Formula; Space group; Theory; Average volume per atom [A^3/atom]
Tl2MnF6; P-3m1; r2SCAN meta-GGA; 15.6